Calculated properties

1. Sc2InN3 in C2/m, +1.5% uniaxial strain along [001]: GGA-PBEsol a-axis length 16.57 angstrom, b-axis lattice constant 3.201 angstrom, unit cell dimension c 5.643 angstrom, calculated density 5.803 g cm⁻³, average nearest-neighbor distance ⟨d<sub>NN</sub>⟩ 2.238 angstrom, shortest In–X distance (X in the first shell) 2.289 angstrom
2. GeO<sub>4</sub>Ti in F-43m: r2SCAN meta-GGA a-axis length 8.162 angstrom, calculated density 2.253 g cm⁻³, shortest Ti–X distance (X in the first shell) 1.799 angstrom, longest Ti bond length in the first coordination shell 1.799 angstrom
3. Al<sub>2</sub>Ga<sub>2</sub>GeO<sub>8</sub> in Cm, -1% strain applied along the [001] axis: GGA-PBEsol a-axis length 11.96 angstrom, b-axis lattice constant 2.974 angstrom, unit cell dimension c 9.204 angstrom, calculated density 4.831 g cm⁻³, average nearest-neighbor distance ⟨d<sub>NN</sub>⟩ 1.827 angstrom, shortest O–X distance (X in the first shell) 1.765 angstrom
4. WMo3SeTe7 in P3m1, -1.5% uniaxial strain along [11-20]: rev-vdW-DF2 a-axis length 3.500 angstrom, unit cell dimension c 27.97 angstrom, calculated density 8.154 g cm⁻³, average nearest-neighbor distance ⟨d<sub>NN</sub>⟩ 2.696 angstrom, shortest W–X distance (X in the first shell) 2.725 angstrom, longest W bond length in the first coordination shell 2.736 angstrom
5. B2 RuSi: GGA-PBE a-axis length 2.936 angstrom, calculated density 8.472 g cm⁻³, average nearest-neighbor distance ⟨d<sub>NN</sub>⟩ 2.543 angstrom; vs experiment: a = 2.909 Å (CsCl type), density = 8.5 g/cm³ (β, B2)
6. Mo3ReS8 in P-6m2, -2.4% biaxial strain in the (0001) plane: r2SCAN+D3(BJ) a-axis length 3.103 angstrom, unit cell dimension c 24.78 angstrom, calculated density 5.871 g cm⁻³, average nearest-neighbor distance ⟨d<sub>NN</sub>⟩ 2.389 angstrom, shortest Re–X distance (X in the first shell) 2.395 angstrom, longest Re bond length in the first coordination shell 2.395 angstrom
7. Mn21In2B6 in Fm-3m: GGA-PBE a-axis length 10.71 angstrom
8. IrNi<sub>2</sub>PtSi<sub>4</sub> in Pm, -1% strain applied along the [001] axis: r2SCAN meta-GGA a-axis length 5.294 angstrom, b-axis lattice constant 3.498 angstrom, unit cell dimension c 5.776 angstrom, calculated density 9.580 g cm⁻³, average nearest-neighbor distance ⟨d<sub>NN</sub>⟩ 2.345 angstrom, shortest Ir–X distance (X in the first shell) 2.321 angstrom
9. AlInO<sub>6</sub>Zn<sub>3</sub> in R3m, P = 7.5 GPa: GGA-PBEsol a-axis length 3.240 angstrom, unit cell dimension c 41.20 angstrom, calculated density 5.772 g cm⁻³, average nearest-neighbor distance ⟨d<sub>NN</sub>⟩ 1.945 angstrom, shortest O–X distance (X in the first shell) 1.895 angstrom, longest O bond length in the first coordination shell 2.124 angstrom
10. ScCr6Ge6 in P6/mmm: GGA-PBE a-axis length 5.056 angstrom, unit cell dimension c 8.276 angstrom; vs experiment: a = 5.102, c = 8.229 Å (HfFe6Ge6 type)
11. Sn2Pt2S4Te3Se, sheet, +1.5% uniaxial strain along a shortest lattice vector: GGA-PBEsol a-axis length 7.487 angstrom, b-axis lattice constant 13.03 angstrom, average nearest-neighbor distance ⟨d<sub>NN</sub>⟩ 2.519 angstrom, thickness between the outermost atoms 3.571 angstrom, shortest Te–X distance (X in the first shell) 2.659 angstrom, longest Te bond length in the first coordination shell 2.888 angstrom
12. Ba<sub>2</sub>O<sub>6</sub>PbSn in Fm-3m: GGA-PBE a-axis length 8.527 angstrom, calculated density 7.463 g cm⁻³, average nearest-neighbor distance ⟨d<sub>NN</sub>⟩ 2.279 angstrom, shortest Ba–X distance (X in the first shell) 3.015 angstrom, longest Ba bond length in the first coordination shell 3.015 angstrom